{"formula": "rock-salt silver(I) bromide", "sg": "No. 225", "xc": "HSE06", "calculated Eg (direct) [eV]": 3.701, "expt.": "AgBr (phase not stated): smallest direct gap = 4.44 eV (4.2 K, exciton peak plus binding energy, optical absorption)"}
{"formula": "V5Pd", "sg": "No. 65", "case": "-2.25% uniaxial strain along [001]", "xc": "r2SCAN", "density of states within about 0.2 eV of the Fermi energy [states/eV per atom]": 0.836, "energy difference ΔE with respect to the unstrained lattice [meV atom⁻¹]": 4.481, "applied uniaxial stress (σ > 0 for tension) [GPa]": -5.066}
{"formula": "Pd7Tl", "sg": "No. 139", "xc": "HSE06", "cell volume per atom [Å^3/atom]": 16}
{"formula": "La3NOS2", "sg": "No. 12", "case": "+0.75% shear strain between [100] and [010]", "xc": "r2SCAN", "energy difference ΔE with respect to the unstrained lattice [meV atom⁻¹]": 0.149, "shear stress τ [GPa]": 0.318}
{"formula": "CaICl", "sg": "C2/m", "xc": "vdW-DF3-opt1", "remark": "doubtful", "conduction-band effective mass [m₀]": 1.01}
{"formula": "Ti2Ru3Sb2", "sg": "No. 160", "xc": "HSE06", "E_f [eV atom⁻¹]": -0.8}
{"formula": "LaYO2Se", "sg": "I4mm", "xc": "TM", "cell volume per atom [Å^3/atom]": 19}
{"formula": "V2Te", "sg": "No. 139", "xc": "r2SCAN", "remark": "doubtful", "direction-averaged resistivity scaling figure of merit (ρ0λ) [10⁻¹⁶ Ω m²]": 9.248}